First-principles data

## (OH + H)/Si(100)-(2×1) (one pair per dimer, all OH on one side of the row), F atom (in F2Si; bonded to Si; one of 2 alike) of reacted SiF2 (turned into F2HOSi (with OH from the slab, on Si)), coverage 0.85 per nm²
r2SCAN+rVV10 results
remark: the surface is metastable, as it has a lower form; other products may be lower
bonded F–Si distance: 1.59 angstrom
vertical distance above the highest heavy atom of the adsorbate-free surface: 0.6 angstrom